When an O atom (neighbours Zn at 1.94 Å (which has 4 O), Zn at 1.95 Å (4 O), Zn at 1.97 Å (3 O), Zn at 2.01 Å (3 O); 2.65 Å from the defect) at an O vacancy (charge 0; the missing O was bonded to 4 Zn; nearest metals Zn at 1.5 Å, Zn at 1.8 Å, Zn at 2.0 Å, Zn at 2.4 Å and Zn at 3.2 Å) in non-crystalline In-Zn oxide of metal composition In:Zn = 1:5 is calculated with r2SCAN with half a core hole (remark: such values missed their lab check; a learned potential made the glass), the ΔE_onset (O K-edge XAS, relative to the same atom without the defect) is -0.34 eV and the change in oxygen K-edge X-ray absorption centroid energy from that of the same atom without the defect is -0.23 eV.

We ran LAK with a full core hole on r2SCAN geometries on an O atom (neighbours Ga at 1.84 Å (which has 4 O), Ga at 1.87 Å (4 O), Ga at 1.88 Å (5 O); 1.93 Å from the defect) at an O vacancy (charge +2; the missing O was bonded to 3 Ga; nearest metals Ga at 2.0 Å, Ga at 2.1 Å, Ga at 2.7 Å, Ga at 2.9 Å and Ga at 3.3 Å) in non-crystalline Ga-Zn oxide of metal composition Ga:Zn = 5:1 (remark: such values missed their lab check; a learned potential made the glass; includes a lasting rearrangement of the glass) and found that its ΔE_onset (O K-edge XAS, relative to the same atom without the defect) is 0.48 eV and its change in oxygen K-edge X-ray absorption centroid energy from that of the same atom without the defect is -0.13 eV.

When an O atom (neighbours Ga at 1.88 Å (which has 4 O), In at 2.08 Å (5 O), Zn at 2.16 Å (4 O), In at 2.28 Å (6 O); 2.06 Å from the defect) at an O vacancy (charge +2; the missing O was bonded to 1 In, 1 Ga and 1 Zn; nearest metals Zn at 1.8 Å, Ga at 2.0 Å, In at 2.6 Å, In at 3.3 Å and In at 3.4 Å) in a-In–Ga–Zn–O with cation ratio In:Ga:Zn = 3:1:2 is calculated with LAK with a full core hole on r2SCAN geometries (remark: such values missed their lab check; a learned potential made the glass; the structure isn't a minimum in HSE06), the ΔE_onset (O K-edge XAS, relative to the same atom without the defect) is -0.20 eV and the change in oxygen K-edge X-ray absorption centroid energy from that of the same atom without the defect is -0.42 eV.

When the O atom (of those within 4 Å) whose 1s level changes most at an O vacancy (charge +2) in low-density amorphous InGaZnO4 (5.53 g/cm³) is calculated with r2SCAN with a full core hole (remark: such values missed their lab check; a learned potential made the glass; some sites include a lasting rearrangement of the glass), the mean O K-edge threshold shift with respect to the defect-free structure at the same site, 3 sites bonded to 2 In, 1 Ga and 1 Zn is -0.27 eV, the mean O K-edge threshold shift with respect to the defect-free structure at the same site, 4 sites bonded to 1 In, 1 Ga and 1 Zn is -0.19 eV, the mean O K-edge threshold shift with respect to the defect-free structure at the same site, 4 sites bonded to 1 In, 1 Ga and 2 Zn is -0.14 eV, the average shift in the center of gravity of the O K-edge absorption spectrum relative to the same atom without the defect (33 sites) is -0.14 eV, the ΔE_centroid (O K-edge XAS, same atom with defect minus without, min over 33 sites) is -0.66 eV and the ΔE_centroid (O K-edge XAS, same atom with defect minus without, max over 33 sites) is 0.56 eV.

When an O atom (neighbours Zn at 1.86 Å (which has 3 O), In at 2.15 Å (6 O), In at 2.17 Å (6 O), In at 2.31 Å (5 O); 2.54 Å from the defect) at an O vacancy (charge 0; the missing O was bonded to 2 In, 1 Ga and 1 Zn; nearest metals Ga at 1.7 Å, In at 2.1 Å, In at 2.4 Å, Zn at 2.7 Å and Zn at 2.9 Å) in amorphous In-Ga-Zn oxide (In:Ga:Zn = 2:1:3) is calculated with r2SCAN with a full core hole (remark: such values missed their lab check; a learned potential made the glass; it may ionize in a larger cell), the ΔE_onset (O K-edge XAS, relative to the same atom without the defect) is -0.23 eV and the change in oxygen K-edge X-ray absorption centroid energy from that of the same atom without the defect is -0.21 eV.

When an O atom (of a hydroxyl; neighbours In at 2.12 Å (which has 5 O), In at 2.21 Å (6 O); H at 0.993 Å; 0.99 Å from the defect) at interstitial H (charge +1; as a hydroxyl; nearest metals In at 2.6 Å, In at 2.7 Å, In at 2.8 Å, In at 2.9 Å and In at 3.1 Å) in amorphous In-Zn oxide (In:Zn = 5:1) is calculated with r2SCAN with half a core hole (remark: such values missed their lab check; a learned potential made the glass), the ΔE_onset (O K-edge XAS, relative to the same atom without the defect) is 1.87 eV and the change in oxygen K-edge X-ray absorption centroid energy from that of the same atom without the defect is 1.61 eV.

We ran r2SCAN with a full core hole on an O atom (of a hydroxyl; neighbours Zn at 2.01 Å (which has 4 O), Zn at 2.01 Å (4 O), Ga at 2.03 Å (5 O); H at 0.997 Å; 1.0 Å from the defect) at interstitial H (charge +1; as a hydroxyl; nearest metals Zn at 2.3 Å, Zn at 2.4 Å, Ga at 2.5 Å, Zn at 2.6 Å and Ga at 2.7 Å) in amorphous In-Ga-Zn oxide (In:Ga:Zn = 1:3:6) (remark: such values missed their lab check; a learned potential made the glass) and found that its ΔE_onset (O K-edge XAS, relative to the same atom without the defect) is 1.76 eV and its change in oxygen K-edge X-ray absorption centroid energy from that of the same atom without the defect is 0.72 eV.

We ran r2SCAN with half a core hole on an O atom (neighbours Ga at 1.89 Å (which has 4 O), Zn at 1.93 Å (3 O), Ga at 1.96 Å (5 O); 2.99 Å from the defect) at an O vacancy (charge 0; the missing O was bonded to 2 Ga and 1 Zn; nearest metals Ga at 1.5 Å, Ga at 1.6 Å, Zn at 1.9 Å, Ga at 3.5 Å and Zn at 3.5 Å) in amorphous In-Ga-Zn oxide (In:Ga:Zn = 1:3:2) (remark: such values missed their lab check; a learned potential made the glass) and found that its ΔE_onset (O K-edge XAS, relative to the same atom without the defect) is -1.10 eV and its change in oxygen K-edge X-ray absorption centroid energy from that of the same atom without the defect is 0.01 eV.